Simulation summary

Calculations on BeY₂SrO₅ (#2) with DFT-r2SCAN yield a calculated density of 4.79 g/cm³, an energy relative to competing phases of 67 meV atom⁻¹ and a cohesive energy (E_coh) of 6.53 eV per atom. Calculations on Sn₂InI₄Cl (#42) (gap: HSE06, wavelength: 589, thickness: 500) with r2SCAN+rVV10 with independent particles and HSE06's gap, at long wavelengths yield a static refractive index in the independent-particle approximation of 2.67 and a static birefringence Δn (IPA) of 0.155. Calculations on Os₂EuSi₂ (#139) with DFT-r2SCAN yield a ΔHf of -0.63 eV per atom. With DFT-PBE, we obtain for MoNi4 (I4/m) a ΔHf of -0.09 eV per atom.